rev-vdW-DF2 run on SiH3SiH2SiH2 adsorbate on the silicon-terminated (110) face of Mo3Si already covered by 8.9 additional silicon atoms per square nanometer, lateral cell area: 1.35 nm² finished: smallest bond length between Si of the adsorbate and Mo of the surface = 2.55 angstrom, shortest bond between an Si atom of the adsorbate and an Si atom of the surface = 2.71 angstrom, smallest bond length between H of the adsorbate and Mo of the surface = 1.83 angstrom, largest Si-H bond length inside the adsorbate = 1.71 angstrom, largest Si-Si bond length inside the adsorbate = 2.37 angstrom
rev-vdW-DF2 run on SiH3SiH2 adsorbed on Mo(110) precovered with 5.3 I per nm², 1.12 nm² cell (remark: the layer rearranges into a higher form than its reference, and a lower one may exist; an adsorbate has partly split; an adsorbed state may be short-lived) finished: smallest bond length between Si of the adsorbate and Mo of the surface = 2.47 angstrom, smallest bond length between H of the adsorbate and Mo of the surface = 1.86 angstrom, largest Si-H bond length inside the adsorbate = 1.89 angstrom, Si–Si bond length in the adsorbate = 2.83 angstrom